| crystal | case | theory | longitudinal electron mobility (∥ E, Monte Carlo, 600 K) [cm2/V·s] |
|---|---|---|---|
| chalcopyrite-type BeP2Si | bands: hse06, direction: fastest, kelvin: 600, field: 100, length: 50 | ensemble Monte Carlo (on r2SCAN's valleys corrected by HSE06) | 200 |